When the reaction Al(CH3CH(CH2)CH3)2(Me-amd)* → Al(CH3CH(CH2)CH3)2* + Me-amd* on Al/Ru-terminated RuAl(110) (Me-amd: N,N'-dimethylacetamidinate) is calculated with RPBE//rev-vdW-DF2, the apparent activation energy relative to the gas-phase reactant is 0.54 eV.

We ran RPBE on rhodium aluminide [Pm-3m] ([111] tensile deformation with full transverse and shear relaxation) and found that its true tensile stress at 1% strain is 2.50 GPa, its true tensile stress at 2.5% strain is 5.77 GPa, its true tensile stress at 5% strain is 10.0 GPa, its true tensile stress at 7.5% strain is 13.2 GPa, its true tensile stress at 10% strain is 15.5 GPa and its true tensile stress at 12.5% strain is 17.0 GPa.

We ran r2SCAN on interstitial-type Na defect near the boundary of a SiO2 layer on Si3N4 (on the a-Si3N4 side, 4.4 Å from interface 2, bonds to N: 4 at charge +1, 4 at charge -1) (remark: one site in one model; shallow levels aren't counted) and found that its q(EF = E_VBM), a-Si3N4 is 1 e and its defect charge state with the Fermi level at the conduction band edge of amorphous Si3N4 is -1 e.

We ran RPBE on r²SCAN geometries on the point defect Mn_Al in tantalum aluminum carbide (Ta2AlC) [P63/mmc] (remark: not checked against measurements) and found that its Mn impurity formation energy, referenced to bulk Mn and bulk Al is 0.89 eV.

We ran DD-r²SCAN on the point defect As_B in cubic boron monoarsenide (N↑ − N↓ equivalent to 1 μB at q = +1 and 0 μB at q = 0) (remark: such values missed their lab check) and found that its free-to-bound emission linewidth at 0 K (electron capture in charge state +1) is 0.10 eV and its 0 K emission peak width (FWHM) for capture of a VBM hole by the 0 charge state is 0.10 eV.

We ran HSE06 on the point defect Ag_Bi in Aurivillius-phase SBT [Cmc21] and found that its highest stable charge state is 3 e and its lowest stable charge state is -2 e.

When an ordered monolayer of the sulfonic acid C4H10O3S (R-SO3H → RSO3* + ½ H2, R = butyl) on adsorbate-free Ta(110) surface (molecules packed at 4.35 per nm², 1 to a cell) is calculated with rev-vdW-DF2 (remark: not checked against measurements), the reaction energy per molecule relative to the uncoated surface and gas-phase molecules (negative = favorable) is -2.73 eV, the energy change per unit area on reaction of the gas with the uncoated surface (negative if energy is released) is -11.9 eV/nm² and the φ (uncoated substrate) is 5.03 eV.

When gaseous SnH2(NMe3) (name: dihydrido(trimethylamine)tin) is calculated with binary-encounter-Bethe (BEB) theory on G0W0 levels//ωB97X-D3(BJ) (remark: not checked against measurements), the electron collisional ionisation rate coefficient in a Maxwellian plasma with kT_e = 2 eV is 1.4e-15 m³/s, the electron collisional ionisation rate coefficient in a Maxwellian plasma with kT_e = 3 eV is 7.3e-15 m³/s, the electron collisional ionisation rate coefficient in a Maxwellian plasma with kT_e = 5 eV is 3.5e-14 m³/s and the electron collisional ionisation rate coefficient in a Maxwellian plasma with kT_e = 10 eV is 1.4e-13 m³/s.

When the reaction O-AlMeCl* + O3 → O-AlCl(OOOMe)* (oxidant's insertion; following O-H* + AlMe2Cl → O-AlMeCl* + CH4; the grafted Al is bonded to one O and two OH of the surface) on α-phase Al2O3(0001) surface after hydroxylation, with an areal density of bridging OH of 15.3 nm⁻² (surface cell area 1.37 nm²) is calculated with r²SCAN+rVV10 (remark: its electronic state is in doubt; the saddle covers only a later part of the step), the zero-point correction to the activation barrier, from the start of the path is 0.02 eV.

We ran r²SCAN on r²SCAN+rVV10 geometries on the reaction Si-N + HBr → Si-Br + H-N of one molecule with one Si-N bond in a-SiBCN (8 at.% H, Si28B24N54C8H10 supercell) (lowest value found among bonds of this type) (remark: the same calculation in r2SCAN+rVV10 missed its lab check on reaction energies; the glass is a bond-switching model; this glass's gap and easiest reactions may be those of defects) and found that its reaction energy ΔE referenced to the isolated molecule and the bare glass, negative if favorable is -0.93 eV.

We ran r²SCAN-D4//ωB97X-D3(BJ) on the protolysis reaction HfI4(g) + (CH3)3CNH2(g) → Hf((CH3)3CNH)I3(g) + HI(g) (remark: the same calculation in ωB97M-V missed its lab check on transition metals' reaction enthalpies) and found that its ΔHr(T = 298 K) is 45.4 kJ/mol.

When a Xe atom (no bond to the surface) of reacted XeF2 (split into Xe (with no bond to the surface), F (on Ge and Si) and F (on Si)) on (2×1)-reconstructed Si0.5Ge0.5(100) with each dimer atom capped by a single Cl (surface coverage 0.82 nm⁻²) is calculated with r²SCAN ΔSCF on r²SCAN+rVV10 geometries (remark: not checked against measurements; one random arrangement of the alloy; other products may be lower), the Xe 3d5/2 binding energy shift relative to Xe bonded to 2 F in gas-phase XeF2 is -4.24 eV, the initial-state part of BE(Xe 3d5/2) − BE(3d5/2 of Xe bonded to 2 F in XeF2 gas) is -3.23 eV and the screening contribution to the Xe 3d5/2 binding energy shift with respect to Xe bound to 2 F atoms in gaseous XeF2 is -1.01 eV.

When interstitial H near the amorphous Al2O3/β-Ga2O3(-201) interface (depth of 4.2 Å in amorphous Al2O3 from interface 2, 1 O neighbor(s) in charge state +1, 2 Al neighbor(s) in charge state -1) is calculated with HSE06 (remark: one site in one model; one charge is only metastable; its depth differs with its charge; this method missed its lab check), the (+1/-1) charge transition level above the VBM of β-Ga2O3 is 4.94 eV, the transition level below conduction band of β-Ga2O3 (+1/-1) is -0.74 eV, the ε(+1/-1) − E_VBM, a-Al2O3 is 4.22 eV and the energy from the +1/-1 transition level up to the amorphous Al2O3 CBM is 1.22 eV.

We ran PBEsol on r²SCAN geometries on the point defect V_Ni[0] in nickel disilicide [Fm-3m] (remark: not checked against measurements) and found that its E_f (bulk Ni reference) is 2.41 eV.

We ran HSE06 on the (Si_Ga–V_Ga) defect complex in zinc-blende gallium(III) arsenide (lowest-energy structure taken separately for each charge) and found that its minimum eigenvalue of the elastic dipole tensor P(q = -1), electron chemical potential at the VBM (positive for a defect that expands the host) is -12.2 eV, its middle principal elastic dipole moment at charge -1, Fermi level at VBM (sign convention: positive expands the crystal) is -6.7 eV and its largest elastic dipole eigenvalue at charge -1, Fermi energy at the valence-band maximum (positive if the lattice expands) is -5.4 eV.

When an N vacancy near the interface of Al2O3 on Al0.25Ga0.75N(0001) (1.5 Å into the Al0.25Ga0.75N from interface 1, the Ga face, (0001), of Al0.25Ga0.75N against Al2O3) is calculated with r2SCAN (remark: one site in one model; a metastable level in HSE06; the same calculation in HSE06 missed its lab check), the (0/-1) charge transition level above the VBM of Al0.25Ga0.75N is 2.77 eV.

We ran PBEsol on diffusion of the Zn_Ca-V_Ca complex in calcium difluoride [Fm-3m] (path: the lowest for long-range travel, charge -2) (remark: a rival form or path lies close; not checked against measurements) and found that its migration volume (positive if pressure raises the barrier) is 13.3 Å3, its dE_m/dε for in-plane biaxial strain, (001) plane (ε > 0 in tension, min. over orientations) is -167 meV/%, its rate of change of the diffusion barrier with equibiaxial tensile strain in the (001) plane, highest value over orientations is -33 meV/%, its lowest (signed) strain coefficient of the migration energy among orientations, under uniaxial tension along [110] is -69 meV/% and its largest (most positive) strain coefficient of the migration energy among orientations, under uniaxial tension along [110] is 42 meV/%.

We ran r²SCAN-D4//ωB97X-D3(BJ) on the pre-reaction complex of the gas-phase ligand exchange GaH2(C2H5) + BH3 → GaH3 + BH2CH2CH3 (spin singlet) (remark: not checked against measurements) and found that its ΔH_298 with respect to the isolated reactants is -162.3 kJ/mol.

We ran PBE0-D3(BJ)//ωB97X-D3(BJ) on the gas-phase dissociation YCl3(PMe3) → YCl3 + PMe3 (remark: not checked against measurements) and found that its D_0 is 1.55 eV.

We ran LDA on r²SCAN+rVV10 geometries on a free-standing (001) film of 6 cation layers cut from antipolar orthorhombic (Pbca) Hf0.5Zr0.5O2 (indexed on a 10.0 × 5.2 × 5.1 Å cell, Hf and Zr in alternate planes, with 2 × (O replaced by NH) on each face per 53 Å² cell) (remark: not checked against measurements; the bare film is only metastable) and found that its E_sub per O replaced by NH (referenced to the clean slab, NH3 consumed, H2O formed, negative if favored) is 0.946 eV.

When an O atom (neighbours Ga at 1.87 Å (which has 4 O), In at 2.25 Å (5 O), In at 2.25 Å (5 O), In at 2.41 Å (6 O)) in amorphous In-Ga-Zn oxide (In:Ga:Zn = 2:3:1) (defect-free, quenched sample 5, 1 eV broadening, energy scale calibrated to ZnO's measured peak) is calculated with r²SCAN with half a core hole (remark: not checked against measurements; a learned potential made the glass), the O K-edge XAS peak cross-section (1st of 3 peaks) is 0.89 Mb, the oxygen K-edge photoabsorption cross section at peak 2 of 3 is 1.19 Mb and the absolute height of the 3rd of 3 oxygen K-edge absorption peaks is 0.47 Mb.

When the (V_Hf–V_O) defect complex in monoclinic hafnium dioxide [P21/c] (at the O site with 3 Hf neighbors (average distance 2.08 Å), spin moment 0 μB in the 0 charge state and 1 μB in the -1 charge state, with the 0 charge state in a metastable structure) is calculated with HISS (remark: a lower electronic state was found; one charge is never the lowest (negative U); the carrier changes its orbital on the way; one vibration describes it poorly; from an extrapolated curve; such barriers missed their lab check, and real ones can be far lower), the ΔEb for electron capture, q = 0 (classical, from potential energy curves along the configuration coordinate) is 0.03 eV.

When a single Ti adatom at a B step (with a triangular microfacet) of Os(0001) is calculated with r²SCAN+rVV10, the total-energy difference, adatom at the base of the step minus adatom on the terrace is -0.582 eV.

We ran r2SCAN on an O atom (bonded to 1 In and 3 Zn; 3.37 Å from the defect) at an O vacancy holding one H (charge -1; as H on metal; the missing O was bonded to 1 Ga and 3 Zn; nearest metals Zn at 1.5 Å, Ga at 1.7 Å, Zn at 2.0 Å, Zn at 2.3 Å and Ga at 3.5 Å) in amorphous In-Ga-Zn oxide (In:Ga:Zn = 1:3:6) (remark: such values missed their lab check; a learned potential made the glass; metals trap two of the electrons, and in HSE06 such forms are almost never as stable as charge +1) and found that its C_Q(¹⁷O) is 1.50 MHz and its quadrupolar asymmetry parameter ηQ is 0.67.

When the reaction Co(iPr-dad)2* → Co(CH3CH(CH3)NCHCNCH(CH3)CH3)(iPr-dad)* + H* on Co/Si-terminated CoSi2(110) (iPr-dad: 1,4-diisopropyl-1,4-diazabutadiene) is calculated with harmonic transition-state theory on optB88-vdW//rev-vdW-DF2 (remark: the same calculation in rev-vdW-DF2 missed its lab check on barriers), the decadic logarithm of the forward rate coefficient in s⁻¹ at 200 °C is 5.4, the decadic logarithm of the forward rate coefficient in s⁻¹ at 300 °C is 6.5, the decadic logarithm of the forward rate coefficient in s⁻¹ at 400 °C is 7.3, the lg(k_rev/s⁻¹) at 300 °C, site-normalised, unit coverages is -8.7 and the log10 of the reaction probability per gas-surface collision at 300 °C is 0.0.

We ran HSE06 on O vacancy with added S near the amorphous SiO2/amorphous InGaZnO4 interface (depth in a-InGaZnO4 = 6.4 Å, relative to interface 1) (remark: one site in one model; a metastable level; the glass itself may hold the carrier; includes a wider rearrangement of the stack; an unsure charge correction; this method missed its lab check) and found that its ε(+5/+4) − E_VBM, a-InGaZnO4 is 0.45 eV.

We ran r2SCAN on an O atom (bonded to 3 Ga; 3.91 Å from the defect) at an O vacancy (charge +2; the missing O was bonded to 1 In and 2 Ga; nearest metals In at 1.8 Å, Ga at 2.2 Å, Ga at 2.5 Å, In at 3.2 Å and Ga at 3.5 Å) in amorphous In-Ga-Zn oxide (In:Ga:Zn = 1:4:1) (remark: such values missed their lab check; a learned potential made the glass; includes a lasting rearrangement of the glass) and found that its C_Q(¹⁷O) is 4.83 MHz and its quadrupolar asymmetry parameter ηQ is 0.57.

We ran HSE06 on r²SCAN geometries on 4H-SiC (space group P6₃mc) in which Pb replaces 2.78% of the C atoms (1.3×10²¹ cm⁻³) (periodically repeated neutral dopants, h site coordinated by 4 Si, r2SCAN lattice constants of the pristine host, site symmetry 3m, no SOC) (remark: not checked against measurements; another form is close in energy, and other methods may prefer it) and found that its calculated mean energy of the lowest impurity band in the gap above the valence band edge is 0.63 eV, its calculated bottom of the lowest-lying impurity band within the bandgap, relative to the VBM is 0.54 eV, its calculated E_top − E_VBM of the lowest in-gap impurity band is 0.85 eV, its filling of the lowest impurity band in the gap is 100 %, its Pb character of the lowest in-gap impurity band is 35 % and its Pb-neighbor fraction of the lowest IB in the gap is 24 %.

When a surface Pt atom (bonded to 9 Pt, and to C of the adsorbate; 0.2 Å above the adsorbate-free surface's top heavy atom) beside reacted SiMe3(NHSiMe3) (split into C5H16NSi2 (on Pt) and CH3 (on Pt)) on bare Pt(111) slab (surface coverage 0.94 nm⁻²) is calculated with r²SCAN+rVV10 (remark: other products may be lower), the shortest Pt–Pt bond length is 2.73 Å, the d_max(Pt–Pt) is 2.92 Å and the distance from surface Pt to the bonded C atom of the adsorbate is 2.07 Å.

We ran r2SCAN on a free-standing 1.03 nm thick (100) film of ditantalum silicide [I4/mcm] (10-atomic-layer slab, Si termination on both surfaces, 300 K, current ∥ [001]) (remark: not checked against measurements) and found that its ballistic conductance per unit width at E − EF = -0.2 eV is 7.46 G₀/nm, its ballistic conductance per unit width at E − EF = -0.1 eV is 7.73 G₀/nm, its ballistic conductance per unit width at E − EF = +0.1 eV is 6.84 G₀/nm and its ballistic conductance per unit width at E − EF = +0.2 eV is 7.14 G₀/nm.

When one Ta atom on suspended single-layer 1H-MoTe2 with one O substituting for Te on the upper side (at its most stable site) is calculated with r²SCAN+rVV10, the shortest Ta-Te distance is 2.75 Å.

When the reaction F* + H* → HF(g) (recombinative desorption) at the two atoms of one dimer (C-F and C-H) on otherwise H-terminated diamond(001)-(2×1) surface (surface cell area 1.01 nm²) is calculated with r²SCAN+rVV10, the Bader partial charge of the reacting fluorine atom at the transition state is -0.73 e and the Bader partial charge of the reacting hydrogen atom at the transition state is 0.46 e.